Calculated properties

Crystal, System, Theory, Remark, Result
underdense amorphous InGaZnO₄ of density 4.75 g/cm³, "Ga atom (bonded to 5 O at 1.88 to 2.03 Å), defect-free, quenched sample 3", LAK on r2SCAN geometries, such values missed their lab check; a learned potential made the glass, NQCC C_Q for Ga-71 -14.7 MHz
amorphous indium gallium zinc oxide with an atomic ratio of In:Ga:Zn = 2:2:1, "Ga atom (bonded to 4 O; 2.32 Å from the defect) at interstitial H (charge +1; as a hydroxyl; nearest metals Ga at 2.3 Å, Ga at 2.4 Å, Ga at 2.6 Å, Zn at 2.7 Å and In at 2.7 Å)", DFT-r2SCAN, such values missed their lab check; a learned potential made the glass, NQCC C_Q for Ga-71 19.3 MHz; asymmetry ηQ of the quadrupole coupling tensor 0.42
amorphous indium gallium zinc oxide with an atomic ratio of In:Ga:Zn = 2:1:1, "Ga atom (bonded to 4 O; 3.34 Å from the defect) at an O vacancy holding one H (charge +1; as H on metal; the missing O was bonded to 1 In, 1 Ga and 1 Zn; nearest metals Ga at 1.8 Å, In at 2.3 Å, Zn at 2.6 Å, Ga at 3.3 Å and Zn at 3.5 Å)", DFT-r2SCAN, such values missed their lab check; a learned potential made the glass, NQCC C_Q for Ga-71 16.6 MHz; asymmetry ηQ of the quadrupole coupling tensor 0.42
"gallium zinc oxide (amorphous, 5 Ga per 1 Zn)", "Ga atom (bonded to 4 O at 1.81 to 1.88 Å), defect-free, quenched sample 2", DFT-r2SCAN, such values missed their lab check; a learned potential made the glass, NQCC C_Q for Ga-71 -16.7 MHz; asymmetry ηQ of the quadrupole coupling tensor 0.29
amorphous indium gallium zinc oxide with an atomic ratio of In:Ga:Zn = 1:2:1, "Ga atom (bonded to 4 O; to 5 O without the defect; 2.31 Å from the defect) at an O vacancy holding one H (charge -1; as H on metal; the missing O was bonded to 3 Ga; nearest metals Ga at 1.4 Å, Zn at 2.0 Å, Ga at 2.3 Å, Zn at 3.0 Å and Ga at 3.2 Å)", LAK on r2SCAN geometries, "such values missed their lab check; a learned potential made the glass; metals trap two of the electrons, and in HSE06 such forms are almost never as stable as charge +1", NQCC C_Q for Ga-71 -27.8 MHz
amorphous In-Ga oxide (In:Ga = 1:5), "Ga atom (bonded to 4 O; 3.83 Å from the defect) at an O vacancy (charge +2; the missing O was bonded to 3 Ga; nearest metals Ga at 2.0 Å, Ga at 2.1 Å, Ga at 2.5 Å, In at 3.0 Å and Ga at 3.3 Å)", DFT-r2SCAN, such values missed their lab check; a learned potential made the glass, NQCC C_Q for Ga-71 17.7 MHz; asymmetry ηQ of the quadrupole coupling tensor 0.09
a-Ga₂O₃, "Ga atom (bonded to 4 O; to 5 O without the defect; 2.39 Å from the defect) at an O vacancy holding one H (charge +1; as H on metal; the missing O was bonded to 3 Ga; nearest metals Ga at 1.7 Å, Ga at 1.8 Å, Ga at 2.4 Å, Ga at 3.0 Å and Ga at 3.1 Å)", LAK on r2SCAN geometries, such values missed their lab check; a learned potential made the glass; includes a lasting rearrangement of the glass, NQCC C_Q for Ga-71 -21.9 MHz